Simulation summary

When Cr$_\text{i}$ in 3C-silicon carbide (defect charge +1, spin moment 5 μ$_{B}$, concentration 1·10²⁰ cm⁻³, RTA solution at T = 300 K, neglecting scattering by free electrons and holes) is calculated with PBEsol (partly with r2SCAN force constants) + T-matrix and Boltzmann transport (remark: the same calculation in r2SCAN missed its lab check on dopants that give free carriers; the defect's scattering is probably a little low; leaves out scattering by the defect's spin or reorientation; may not be converged in the phonon mesh), the frequency below which phonons contribute 50% of κ$_{L}$ is 2.6 THz and the MFP below which phonons contribute 50% of the lattice thermal conductivity is 1400 nm.